Calculations on a Zn atom (bonded to 4 O; 2.67 Å from the defect) at an O vacancy holding one H (charge +1; as H on metal; the missing O was bonded to 3 In and 1 Zn; nearest metals In at 2.1 Å, In at 2.2 Å, In at 2.5 Å, Zn at 2.7 Å and In at 3.6 Å) in amorphous indium zinc oxide with an atomic In:Zn ratio of 2:1 with LAK on r2SCAN geometries (remark: such values missed their lab check; a learned potential made the glass; includes a lasting rearrangement of the glass) yield a ⁶⁷Zn NQCC (C_Q) of 35.5 MHz.